- CrMn2GeS6 (space group #146): r2SCAN elastic constant (C15) -2.1 GPa
- lithiomarsturite (LiCa2Mn2Si5O15H): r2SCAN+U field gradient Vzz (Li) 0.174 ×10²¹ V/m², field gradient's asymmetry (Li) 0.25, quadrupole coupling size (Li) 0.168 MHz, highest NQR line (Li) 0.085 MHz, field gradient Vzz (H) 1.49 ×10²¹ V/m², field gradient's asymmetry (H) 0.20
- Y3Al2Ge4 (space group P-1): r2SCAN mean Bader charge (Y) 1.56 e, mean Bader charge (Al) 1.32 e, mean Bader charge (Ge) -1.83 e
- NiV2O10Se2 (space group #2): r2SCAN+U volume 12.0 Å³ per atom
- VMg3I8 (space group #166): r2SCAN+U+rVV10 energy above hull 1 meV/atom, density 4.64 g/cm³, formation energy with spin-orbit coupling -1.092 eV/atom
- BiAgCa (space group #194): r2SCAN+rVV10 interband ε2 (3 eV) 14, interband ε2 (5 eV) 5.1
- MgRuTaO6 (space group P42nm): r2SCAN shifted to the HSE06 gap computed onset above band gap 0.08 eV, onset of direct absorption at 10 per μm 2.71 eV, direct absorption at 589 nm 0.00 per μm, efficiency of an ideal solar cell 0.5 μm thick by direct absorption 12.6 %
- Nb12MoO33 (space group P1): r2SCAN mean Bader charge (Nb) 2.91 e, mean Bader charge (Mo) 2.77 e, mean Bader charge (O) -1.14 e